First-principles data

Formula & Case & Functional & Remark & Result \\
\hline
gaseous As(OH)(OiPr)2 & name: hydroxydiisopropoxyarsine & PBE0-D3(BJ)//ωB97X-D3(BJ) & not checked against measurements & IE_v 9.38 eV; AIE 8.69 eV; EA_ad (anion is a loosely bound fragment complex) 0.43 eV; anion vertical detachment energy (anion consists of loosely bound fragments) 1.85 eV \\
gaseous ZrPh(OMe)3 & name: trimethoxo(phenyl)zirconium & ωB97M-V//ωB97X-D3(BJ) & not checked against measurements & IE_v 8.51 eV; first adiabatic ionization energy (cation relaxes to a rearranged structure) 7.64 eV \\
gaseous Hf(NiPr2)(OMe)3 & name: (diisopropylamido)trimethoxohafnium & PBE0-D3(BJ)//ωB97X-D3(BJ) & not checked against measurements & IE_v 7.21 eV; AIE 6.72 eV \\
gaseous As(iPr)3 & name: triisopropylarsine & r2SCAN-D4//ωB97X-D3(BJ) & this method's mean absolute error is over its lab check's limit & IE_v 7.80 eV \\
gaseous InCl2(NMe3) & name: dichloro(trimethylamine)indium & CCSD(T)//ωB97X-D3(BJ) & not checked against measurements & IE_v 7.73 eV; AIE 6.70 eV; EA_v 1.80 eV; EA_ad 2.62 eV; VDE of the anion 3.42 eV \\
gaseous CoCp(OH2) & name: aqua(cyclopentadienyl)cobalt & CCSD(T)//ωB97X-D3(BJ) & not checked against measurements & IE_v 6.13 eV; AIE 6.00 eV; EA_v 0.27 eV \\
gaseous V(iPr)Cl3 & name: trichloro(isopropyl)vanadium & r2SCAN-D4//ωB97X-D3(BJ) & not checked against measurements; this method's vertical and adiabatic electronic energies are in an impossible order, so at least one is poor & IE_v 8.12 eV; first adiabatic ionization energy (cation relaxes to a rearranged structure) 8.53 eV \\
gaseous La(NMe2)3 & name: tris(dimethylamido)lanthanum & r2SCAN-D4//ωB97X-D3(BJ) & not checked against measurements & IE_v 6.25 eV; AIE 6.24 eV; EA_v 0.32 eV; EA_ad 0.45 eV; VDE of the anion 0.50 eV \\
gaseous TaEtCl4 & name: tetrachloro(ethyl)tantalum & CCSD(T)//ωB97X-D3(BJ) & not checked against measurements & IE_v 10.29 eV; AIE 8.75 eV; EA_v 1.86 eV; EA_ad 2.16 eV; VDE of the anion 2.40 eV \\
gaseous YCp2Br & name: bromobis(cyclopentadienyl)yttrium & PBE0-D3(BJ)//ωB97X-D3(BJ) & not checked against measurements & IE_v 8.08 eV; AIE 7.96 eV; EA_v 0.45 eV; EA_ad 0.60 eV; VDE of the anion 0.62 eV \\
gaseous ZrCl3(hfac) & name: trichloro(hexafluoroacetylacetonato)zirconium & r2SCAN-D4//ωB97X-D3(BJ) & not checked against measurements & IE_v 10.15 eV; AIE 9.92 eV; EA_v 2.46 eV; EA_ad 3.16 eV; VDE of the anion 3.68 eV \\
gaseous InCl2(hmds) & name: (bis(trimethylsilyl)amido)dichloroindium & r2SCAN-D4//ωB97X-D3(BJ) & not checked against measurements & IE_v 8.43 eV; AIE 8.03 eV; EA_v 0.41 eV; EA_ad 2.05 eV; VDE of the anion 3.17 eV \\